Computed values

When a (010)-oriented orthorhombic Ge3Si surface (Pmc2_1) (hydrogen-terminated film, 13.7 Å thick) is calculated with HSE06, the E_vac − E_VBM is 4.6 eV.
We ran r2SCAN on monoclinic PdNb2Te5Se (Cm) (remark: doubtful: it includes the strain energy of another functional's geometry) and found that its enthalpy of formation is -0.5 eV per atom.
When Nb substituting for Si (6-fold site) in γ-Si3N4 (Fd-3m) (16.7% Nb) is calculated with LDA (remark: doubtful), the total spin moment ms of the cell is 0.000 Bohr magnetons and the maximum site-projected spin moment is 0.000 Bohr magnetons.
When neutral Va_S (6-fold site) in cubic Ba6ZrS8 (Fm-3m) (30-atom supercell, referenced to the pure elements) is calculated with r2SCAN, the E_form is 5.3 eV.
When the (110) surface of ScAg8Zn2 (C2/m) (11.9 Å film) is calculated with r2SCAN+SOC, the near-Fermi-level density of states (DOS, window half-width ≈ 0.2 eV) is 0.406 states/eV per atom.
When neutral Bi_Sn in trigonal Ba3Sn2BiO9 (P-3m1) (30-atom supercell, referenced to the pure elements) is calculated with r2SCAN, the E_form is 2.6 eV.
When a neutral Cr-on-Mo antisite in V4MoCr3 (Pmmm) (32-atom cell, from the pure elements) is calculated with r2SCAN, the E_form is 0.3 eV.
When cubic AgAu3GeSb3 (Pm-3m) is calculated with vdW-DF-C09, the near-Fermi-level density of states (DOS, window half-width ≈ 0.4 eV) is 0.465 states/eV per atom.
When neutral Va_Se (3-fold site) in rhombohedral Sb4Se3 (R-3m) (Se-rich case, periodic cell with 28 atoms) is calculated with HSE06+D3(BJ) (remark: doubtful: it includes the strain energy of another functional's geometry), the E_form is 2.2 eV.
We ran HISS on a (100)-oriented orthorhombic Ca2HfO4 surface (Pbam) (14.2 Å thick layer) and found that its E_vac − E_VBM is 7.2 eV.
We ran PBEsol on rhombohedral NaHgF3 (R3c) and found that its effective mass of electrons is 0.47 m₀.
When Pb substituting for In in SrPtIn (P31m) (1 in 9) is calculated with HSE06, the near-Fermi-level density of states (DOS, window half-width ≈ 0.4 eV) is 0.402 states/eV per atom.
When orthorhombic MgIn2ZnSn2 (Ibam) is calculated with PET-MAD-S 1.6 (machine-learned potential), the enthalpy of formation is 0.0 eV per atom.
We ran PBEsol on a (100)-oriented tetragonal Ta3Al2 surface (P4/mbm) (6.9 Å thick layer) and found that its near-Fermi-level density of states (DOS, window half-width ≈ 0.2 eV) is 0.799 states/eV per atom.
When neutral Al_Ir in tetragonal Ir2RhAl3 (P4/mmm) (periodic cell with 24 atoms) is calculated with r2SCAN, the average outward movement of the atoms coordinating the defect site is 0.044 angstrom and the maximum change in position of a host atom is 0.059 angstrom.
When Cu_Zn (site 1 of 3) in trigonal TiNi3Zn2 (P-3m1) (substituted fraction x = 1/12) is calculated with PBEsol, the near-Fermi-level density of states (DOS, window half-width ≈ 0.4 eV) is 0.687 states/eV per atom.
When neutral Ni_i in orthorhombic RuNi3Si8 (Fmmm) (24-atom supercell, referenced to the pure elements) is calculated with HSE06 (remark: doubtful: it includes the strain energy of another functional's geometry), the E_form is 0.1 eV.
When monoclinic BaSiS3 (C2/m) is calculated with HSE12+SOC, the lowest photon energy hν with α ≥ 10 μm⁻¹ is 4.834 eV, the optical reflectance for 589 nm light is 14.19 %, the index of refraction at 589 nm is 2.208, the imaginary refractive index (589 nm) is 0.000, the index of refraction at 193 nm is 2.809 and the imaginary refractive index (193 nm) is 1.008.
We ran LDA on a sheet of InAlS3 and found that its E_vac − E_VBM is 7.0 eV.
We ran N12 on a (110)-oriented tetragonal IrRhNi2Al4 surface (P4/mmm) (10.4 Å thick layer) (remark: doubtful: it includes the strain energy of another functional's geometry) and found that its surface energy per unit area is 2.0 J/m2.
We ran r2SCAN on a (10-10)-oriented C14 TiCr2 surface (P6_3/mmc) (4.2 Å thick layer) and found that its average nearest-neighbor distance ⟨dNN⟩ is 2.350 angstrom, its slab thickness between the outermost nuclei is 2.610 angstrom and its shortest interatomic distance d_min is 2.109 angstrom.
When the (100) surface of Ge2C (I-4m2) (3.5 Å film) is calculated with HSE06, the calculated VBM–CBM gap is 0.0 eV.
When N_O (site 2 of 3) in orthorhombic zinc tantalate (ZnTa2O6) (Imm2) (substituted fraction x = 1/24) is calculated with vdW-DF-cx, the total spin moment ms of the cell is 1 Bohr magnetons and the maximum site-projected spin moment is 0.728 Bohr magnetons.
When Ga_Zn in tetragonal Mg2CdZnO4 (P-4m2) (substituted fraction x = 1/8) is calculated with HSE06, the calculated largest eigenvalue gap in the neighborhood of the Fermi level is 2.748 eV and the calculated energy gap between occupied and unoccupied states is 0.000 eV.